formula; space group; system; method; substitution energy [eV]
Sc4BiTe2Se; P2/m; chlorine on the selenium site, 1 out of 4; HSE06; 1.35